According to r²SCAN+SOC, a neutral barium vacancy (12-fold site) in Ba3Nb2S7 (No. 139) (24-atom cell) (remark: doubtful: the average over energy may be far from the value at the Fermi level itself, and can even change the other way) has a density of states within about 0.4 eV of the Fermi level of 0.236 states/eV per atom.
At the MACE-MPA-0 (machine-learned potential) level, Ag3NaS3SeZr (No. 160) shows a formation energy of -0.74 eV per atom.